DFT results

[r2SCAN, from the elastic constants] Mo3O16SbSn3V (space group #11): longitudinal sound velocity v_l (polycrystalline average) = 3.06 km s⁻¹, polycrystalline transverse sound velocity = 1.90 km s⁻¹, Debye temperature (T_D) derived from the elastic tensor = 237 K
[r2SCAN+rVV10, from the elastic constants] Ba3HfSnSe4S3 (space group P63): longitudinal sound velocity v_l (polycrystalline average) = 3.18 km s⁻¹, polycrystalline transverse sound velocity = 1.75 km s⁻¹, Debye temperature (T_D) derived from the elastic tensor = 185 K
[r2SCAN, from the elastic constants] Al3Hf9Li3Ni3Pd5PtSn6 (space group #8): longitudinal sound velocity v_l (polycrystalline average) = 4.79 km s⁻¹, polycrystalline transverse sound velocity = 2.70 km s⁻¹, Debye temperature (T_D) derived from the elastic tensor = 338 K
[r2SCAN, from the elastic constants] B4KO10Tl3Zn2 (space group #2): longitudinal sound velocity v_l (polycrystalline average) = 2.53 km s⁻¹, polycrystalline transverse sound velocity = 1.17 km s⁻¹, Debye temperature (T_D) derived from the elastic tensor = 147 K